* Ba12In3O4 (space group Im-3): r2SCAN+rVV10 interband ε2 (3 eV) 5.2, interband ε2 (5 eV) 2.9